Computed values

Compound & Symmetry & Theory & Result \\
\hline
monoclinic Li2Mg5H12 & C2/m & r2SCAN shifted to the HSE06 gap & refractive index at 589 nm (at 12° from c) 1.97; refractive index at 589 nm (at 29° from a) 2.01; refractive index at 589 nm (along b) 2.01 \\
Cs2Tl2MnCl6 & C2/m & r2SCAN+U+rVV10 shifted to the HSE06 gap & refractive index at 589 nm (at 47° from a) 1.82; refractive index at 589 nm (at 25° from c) 1.85; refractive index at 589 nm (along b) 1.85 \\
monoclinic K2LiPaTe4 & P2/m & r2SCAN+rVV10 shifted to the HSE06 gap & refractive index at 589 nm (along b) 2.54; refractive index at 589 nm (at 37° from c) 2.73; refractive index at 589 nm (at 19° from a) 3.42 \\
monoclinic KSrCdBr5 & C2/c & r2SCAN+rVV10 shifted to the HSE06 gap & refractive index at 589 nm (perpendicular to the bc plane) 1.74; refractive index at 589 nm (along b) 1.75; refractive index at 589 nm (along c) 1.76 \\
trigonal Gd6MnSi2S14 & P3 & r2SCAN shifted to the HSE06 gap & refractive index at 589 nm (across c) 2.69; refractive index at 589 nm (along c) 2.67 \\
RbSbBrF3 & P-1 & r2SCAN shifted to the HSE06 gap & refractive index at 589 nm (at 50° from a) 1.68; refractive index at 589 nm (at 29° from b) 1.85; refractive index at 589 nm (at 40° from a) 1.86 \\
monoclinic BaLaZrN3 & P21/m & r2SCAN shifted to the HSE06 gap & refractive index at 589 nm (along b) 3.05; refractive index at 589 nm (at 18° from c) 3.13; refractive index at 589 nm (at 30° from a) 3.30 \\
monoclinic YTaO4 & P21/c & r2SCAN shifted to the HSE06 gap & refractive index at 589 nm (at 34° from c) 2.08; refractive index at 589 nm (along b) 2.12; refractive index at 589 nm (at 42° from a) 2.14 \\
trigonal DyFeTeO6 & P-31c & r2SCAN+U shifted to the HSE06 gap & refractive index at 589 nm (across c) 2.02; refractive index at 589 nm (along c) 1.93 \\
trigonal La2SiBr2 & P-3m1 & r2SCAN+rVV10 shifted to the HSE06 gap & refractive index at 589 nm (across c) 2.08; refractive index at 589 nm (along c) 3.06 \\
K3Gd(PO4)2 & P21/m & r2SCAN shifted to the HSE06 gap & refractive index at 589 nm (at 20° from a) 1.62; refractive index at 589 nm (along b) 1.62; refractive index at 589 nm (at 21° from c) 1.63 \\
trigonal RbSrInBr6 & P-31c & r2SCAN+rVV10 shifted to the HSE06 gap & refractive index at 589 nm (across c) 1.79; refractive index at 589 nm (along c) 1.77 \\
NaMn2Cl6 & C2/m & r2SCAN+U shifted to the HSE06 gap & refractive index at 589 nm (at 39° from c) 1.74; refractive index at 589 nm (at 42° from a) 2.08; refractive index at 589 nm (along b) 2.31 \\
Ca2ZnBiSb & Pmmn & r2SCAN+rVV10 shifted to the HSE06 gap & refractive index at 589 nm (along a) 5.04; refractive index at 589 nm (along b) 5.59; refractive index at 589 nm (along c) 4.58 \\
triclinic KHgF6 & P-1 & r2SCAN shifted to the HSE06 gap & refractive index at 589 nm (perpendicular to the bc plane) 1.92; refractive index at 589 nm (at 33° from c) 2.28; refractive index at 589 nm (at 47° from b) 3.13 \\
tetragonal CaLaCoO4 & I4mm & r2SCAN+U shifted to the HSE06 gap & refractive index at 589 nm (across c) 2.28; refractive index at 589 nm (along c) 2.34 \\